Computed values

- the aqueous equilibrium [In(H2O)6]³⁺ + C2H2O2S²⁻ ⇌ [In(C2H2O2S)(H2O)4]⁺ + 2 H2O, ligand, in any protonation state: thioglycolate: PBE0-D3(BJ)/SMD//B3LYP-D4 with 12 explicit outer waters (remark: the same calculation in ωB97M-V/SMD missed its lab check; the method's mean absolute error on like measurements is 2.2 log units) log10 of the association constant at 25 °C 18.1
- VSi2 (space group P6222), free-standing 0.48 nm diameter [0001] nanowire, 9 atoms per repeat, as V3Si6, 300 K, current along the wire: r2SCAN (remark: not checked against measurements; partly reconstructed from the ideal cut; magnetic here, unlike the bulk, perhaps spuriously; functionals differ widely on its moments; a lower magnetic state may have been missed) Sharvin conductance 1.05 G₀, Sharvin conductance per unit cross section G_Sh/A 0.456 ×10¹⁵ S/m², bulk-normalized ballistic conductance per area 1.13, bulk-normalized conductivity (CRTA, same τ as bulk) 0.727, majority-spin ballistic conductance fraction G_maj/(G_maj + G_min) 48 %